Simulation summary

B2 ScCd / DFT-PBEsol / density ρ: 6.157 g/cc / ⟨dNN⟩: 3.021 angstrom / a: 3.488 angstrom / average distance from the Sc site to its 8 nearest neighbors: 3.021 angstrom; vs lab value: a = 3.513 Å (CsCl type, 298 K)
In2GaAlSe6 in R3, rhombohedral / DFT-PBEsol / density ρ: 5.774 g/cc / ⟨dNN⟩: 2.557 angstrom / a: 6.678 angstrom / c: 17.88 angstrom / average distance from the Se site to its 4 nearest neighbors: 2.673 angstrom